DFT results

PBE+U predicts that KMnCrF6 (Imma) has a heat of formation of -3.05 eV per atom.
DFT (PBE) predicts that Mn5FeAs4 (Cmc21) has a heat of formation of -0.14 eV per atom.
DFT-LDA predicts that Al3SbAs2 (Imm2) (remark: doubtful: it includes the strain energy of another functional's geometry) has a heat of formation of -0.35 eV per atom.
DFT (PBE) gives MnZnH4 (Cmmm) a heat of formation of 0.24 eV per atom.